First-principles data

[r²SCAN+rVV10 with HSE06 band edges] SnPO3F (P2_1/c, monoclinic), S incorporated on the F sublattice, growth conditions giving the lowest defect formation energy: midgap formation energy = 0.84 eV